| Formula | Space group | Method | Bulk modulus [GPa] |
|---|---|---|---|
| CaPdPt3B | P6/mmm | DFT (r2SCAN) | 167 |
| ordered In0.5Al0.5Sb | I-42d | r2SCAN+rVV10 | 52 |